DFT results

chalcopyrite silver aluminum telluride | r²SCAN+rVV10 | modulus of rigidity: 17 GPa | E-modulus: 46 GPa
MnPt₇ [No. 225] | DFT (r2SCAN) | modulus of rigidity: 69 GPa | E-modulus: 191 GPa
TiVS₃ [No. 11] | DFT (r2SCAN) | modulus of rigidity: 47 GPa | E-modulus: 115 GPa
Cs₂CoSe₂ [No. 72] | DFT (r2SCAN) | modulus of rigidity: 7 GPa | E-modulus: 18 GPa
Sr₂Mg₂P₃ [No. 12] | DFT (r2SCAN) | modulus of rigidity: 39 GPa | E-modulus: 96 GPa
Cr₂Ir₂C [No. 166] | DFT (r2SCAN) | modulus of rigidity: 189 GPa | E-modulus: 466 GPa
CaPbTe₂ [No. 166] | r²SCAN+rVV10 | modulus of rigidity: 25 GPa | E-modulus: 64 GPa
Sc₄TiCo₅ [No. 123] | DFT (r2SCAN) | modulus of rigidity: 71 GPa | E-modulus: 175 GPa
Ag₂HgGeSe₂S₂ [No. 5] | r²SCAN+rVV10 | modulus of rigidity: 13 GPa | E-modulus: 35 GPa
RbScTe₂ [No. 166] | r²SCAN+rVV10 | modulus of rigidity: 21 GPa | E-modulus: 52 GPa
Ce₃OsSi [No. 69] | DFT (r2SCAN) | modulus of rigidity: 30 GPa | E-modulus: 81 GPa
anti-ThCr2Si2-type La₂BiO₂ | DFT (r2SCAN) | modulus of rigidity: 31 GPa | E-modulus: 81 GPa
antiperovskite Na₃OI | DFT (r2SCAN) | modulus of rigidity: 24 GPa | E-modulus: 58 GPa
Gd₂ZrO₅ [No. 63] | DFT (r2SCAN) | modulus of rigidity: 44 GPa | E-modulus: 120 GPa
Ag3SbTe3 [Pnma] | r²SCAN+D4 | modulus of rigidity: 9 GPa | E-modulus: 23 GPa
Nb₂Cr₂C₃ [No. 123] | DFT (r2SCAN) | modulus of rigidity: 159 GPa | E-modulus: 388 GPa
MnFeCo2 [Fm-3m] | DFT (r2SCAN) | modulus of rigidity: 125 GPa | E-modulus: 310 GPa
Ba₃Pd₇B₂ [No. 166] | DFT (r2SCAN) | modulus of rigidity: 33 GPa | E-modulus: 88 GPa
HoTiO3Cl [C2/m] | r²SCAN+rVV10 | modulus of rigidity: 46 GPa | E-modulus: 121 GPa
tetragonal silver gallium sulfide | r²SCAN+rVV10 | modulus of rigidity: 18 GPa | E-modulus: 51 GPa; vs experiment: shear modulus = 19 GPa, Young's modulus = 52 GPa
FeAlO₃ [No. 161] | DFT (r2SCAN) | modulus of rigidity: 119 GPa | E-modulus: 305 GPa
Co₂(AsO₄)Cl [No. 11] | DFT (PBEsol) | modulus of rigidity: 35 GPa | E-modulus: 93 GPa
CoTi₂O₅ (cobalt dititanate) [No. 63] | r²SCAN+U | modulus of rigidity: 70.3 GPa | E-modulus: 188 GPa
Nb3Mn3C [Fd-3m] | DFT (PBEsol) | modulus of rigidity: 133 GPa | E-modulus: 339 GPa